| formula | case | theory | remark | ligand uptake energy (negative = exothermic) [eV] |
|---|---|---|---|---|
| fluorinated (-111)-oriented slab of monoclinic ZrO₂ with 18.0 × 10¹⁴ fluorine atoms per cm² | reaction Zr* + F* + CH3OH(g) → Zr(OCH3)* + HF(g) at a top Zr atom (originally bonded to already come out onto the surface, 6.4 Å from its site, and has 6 F), in a rebuilt form of the surface, 1.33 nm² cell | HSE06-D3(BJ)//r2SCAN+rVV10 | not checked against measurements; includes a rearrangement of the surface; the surface has many rebuilt forms, and lower ones may exist; the surface is metastable, as it has a lower form | 0.30 |
| α-AlF₃(01-12) with an added AlF₃ monomer | reaction Al* + F* + Al(CH3)3(g) → Al(CH3)* + AlF(CH3)2(g) at the added Al atom (originally bonded to 5 F), 1.92 nm² cell | rev-vdW-DF2//r2SCAN+rVV10 | not checked against measurements | -0.37 |
| β-ZrF4(100) | reaction Zr* + F* + SiBr4(g) → ZrBr* + SiFBr3(g) at a top Zr atom (originally bonded to 6 F), 1.54 nm² cell | rev-vdW-DF2//r2SCAN+rVV10 | not checked against measurements | -0.20 |
| fluorinated α-Al₂O₃(0001) with 10.2 F/nm² | reaction Al* + TMEDA(g) → Al(TMEDA)* (TMEDA = tetramethylethylenediamine) at a top Al atom (originally bonded to 3 F and 3 O), in a rebuilt form of the surface, 1.37 nm² cell | ωB97M-V//r2SCAN+rVV10 | not checked against measurements; the starting site has a lower form; the surface has many rebuilt forms, and lower ones may exist | -2.68 |
| β-phase ZrF₄(100) | reaction ZrBr2* + F* + HBr(g) → ZrBr3* + HF(g) at a top Zr atom (originally bonded to 6 F), 1.54 nm² cell | HSE06-D3(BJ)//r2SCAN+rVV10 | not checked against measurements; a state may be metastable | 0.48 |
| 5-fold site on the GaF₃(01-12) surface | reaction Ga* + PMe3(g) → Ga(PMe3)* at a top Ga atom (originally bonded to 5 F), 2.01 nm² cell | RPBE//r2SCAN+rVV10 | not checked against measurements | -1.23 |
| surface-chlorinated monoclinic HfO₂(-111) (Cl coverage: 9.2 atoms/nm²) | reaction Hf(C2H5)2* + Cl* + C2H6(g) → Hf(C2H5)3* + HCl(g) at a top Hf atom (originally bonded to 4 O and 3 Cl), 1.31 nm² cell | ωB97M-V//r2SCAN+rVV10 | not checked against measurements; includes the strain of a crowded layer; may include a rearrangement of the surface | 2.57 |
| (100)-oriented CaO with a clean surface | reaction Ca* + Hacac(g) → Ca(acac)* + H* (on O) at a top Ca atom (originally bonded to 5 O), 1.37 nm² cell | r2SCAN+rVV10 | not checked against measurements | -2.23 |
| CuI surface with (110) orientation | reaction Cu* + CO(g) → Cu(CO)* at a top Cu atom (originally bonded to 3 I), 1.52 nm² cell | ωB97M-V//r2SCAN+rVV10 | not checked against measurements | -0.55 |
| (100)-oriented MgO with a clean surface | reaction Mg* + H(Me2amd)(g) → Mg(Me2amd)* + H* (on O) (Me2amd = N,N'-dimethylacetamidinate) at a top Mg atom (originally bonded to 5 O), 1.41 nm² cell | ωB97M-V//r2SCAN+rVV10 | not checked against measurements; a state may be metastable | -0.87 |
| bare hexagonal La2O3(0001) | reaction La(HCOO)* + HCOOH(g) → La(HCOO)2* + H* (on O) at a top La atom (originally bonded to 6 O), 1.20 nm² cell | HSE06-D3(BJ)//r2SCAN+rVV10 | not checked against measurements | -2.19 |
| bare bixbyite-type In₂O₃(111) | reaction InCl3* + PMe3(g) → InCl3(PMe3)* at a top In atom (originally bonded to 5 O), 1.78 nm² cell | ωB97M-V//r2SCAN+rVV10 | not checked against measurements; a state may be metastable; the last uptake includes an O atom's return to its site | -0.83 |
| Ru(0001) with an adatom | reaction RuCl2* + PMe3(g) → RuCl2(PMe3)* at the added Ru atom (originally bonded to 3 Ru), 1.57 nm² cell | r2SCAN+rVV10 | not checked against measurements; a state may be metastable; its electronic state is in doubt | -1.86 |
| SnF₄ surface with (001) orientation | reaction Sn* + F* + CH3OH(g) → Sn(OCH3)* + HF(g) at a top Sn atom (originally bonded to 6 F), 1.65 nm² cell | r2SCAN+rVV10 | not checked against measurements | 0.06 |
| LaF3(0001) | reaction LaH2* + F* + SiH4(g) → LaH3* + SiH3F(g) at a top La atom (originally bonded to 9 F), 1.33 nm² cell | HSE06-D3(BJ)//r2SCAN+rVV10 | not checked against measurements | 1.11 |
| fluorinated ZnO(10-10) in the wurtzite structure, 11.9×10¹⁴ F/cm² | reaction ZnI* + F* + SiI4(g) → ZnI2* + SiFI3(g) at a top Zn atom (originally bonded to 4 F and 1 O), 1.34 nm² cell | rev-vdW-DF2//r2SCAN+rVV10 | not checked against measurements; a state may be metastable; the surface is metastable, as it has a lower form | -1.06 |
| fluorinated (-111)-oriented slab of monoclinic HfO₂ with 18.3 × 10¹⁴ fluorine atoms per cm² | reaction Hf(hfac)* + F* + Hhfac(g) → Hf(hfac)2* + HF(g) at a top Hf atom (originally bonded to already come out onto the surface, 6.3 Å from its site, and has 6 F), in a rebuilt form of the surface, 1.31 nm² cell | r2SCAN+rVV10 | not checked against measurements; crowded by its periodic images; the surface has many rebuilt forms, and lower ones may exist; the surface is metastable, as it has a lower form | -0.98 |
| NiCl2(10-14) with one added NiCl2 unit | reaction Ni* + Cl* + Hhfac(g) → Ni(hfac)* + HCl(g) at the added Ni atom (originally bonded to 4 Cl), 1.44 nm² cell | rev-vdW-DF2//r2SCAN+rVV10 | not checked against measurements | -0.47 |
| fluorinated β-Ga2O3(010), with 11.6 F per nm² | reaction Ga* + F* + H2(g) → GaH* + HF(g) at a top Ga atom (originally bonded to 3 F and 2 O), 1.37 nm² cell | ωB97M-V//r2SCAN+rVV10 | not checked against measurements; a state may be metastable; the surface is metastable, as it has a lower form | 0.82 |
| amorphous AlOF (a-AlOF) | reaction Al* + F* + Hacac(g) → Al(acac)* + HF(g) at a top Al atom (originally bonded to 4 F and 2 O), in a rebuilt form of the surface, 1.39 nm² cell | RPBE//r2SCAN+rVV10 | not checked against measurements; one site of one small amorphous model | -0.04 |
| amorphous SiO₂ with 4.1×10¹⁴ F atoms/cm² | reaction Si* + F* + Si(CH3)3(OCH3)(g) → Si(OCH3)* + SiF(CH3)3(g) at a top Si atom (originally bonded to 3 O and 1 F), 1.45 nm² cell | RPBE//r2SCAN+rVV10 | not checked against measurements; one patch of a glass that a learned potential made | -0.21 |
| InF₃ surface with (01-12) orientation | reaction In(HCOO)* + F* + HCOOH(g) → In(HCOO)2* + HF(g) at a top In atom (originally bonded to 6 F), 1.17 nm² cell | HSE06-D3(BJ)//r2SCAN+rVV10 | not checked against measurements; a state may be metastable | -0.08 |
| GaN(0001), with three F for every four top Ga atoms | reaction Ga* + F* + Hhfac(g) → Ga(hfac)* + HF(g) at a top Ga atom (originally bonded to 3 N and 3 F), 1.40 nm² cell | rev-vdW-DF2//r2SCAN+rVV10 | not checked against measurements; the polar slab has an unscreened field | -1.07 |
| amorphous HfOF₂ (a-HfOF₂) | reaction Hf* + F* + Al(CH3)3(g) → Hf(CH3)* + AlF(CH3)2(g) at a top Hf atom (originally bonded to 6 F), 1.39 nm² cell | ωB97M-V//r2SCAN+rVV10 | not checked against measurements; one site of one small amorphous model | 0.20 |